DFT results

PET-MAD-S 1.6 (machine-learned potential) gives PbCl2F (I4/mmm) (remark: doubtful: the cell and its end members may not have kept one structure) a formation energy referenced to the Fm-3m phases of PbF3 and PbCl3 of -2.611 meV atom⁻¹.